Computed values

fluorine incorporated in place of oxygen in a low-density amorphous InGaZnO₄ network (mass density 5.53 g/cm³), mean of the values at the individual sites
functional: DD-PBE0
remark: a learned potential made the glass; not checked against measurements; a lower hop is often missed; one hop doesn't show how mobile it is; the sites that gave a value needn't be typical
minimum migration barrier for a single F hop in the +1 charge state: 1.48 eV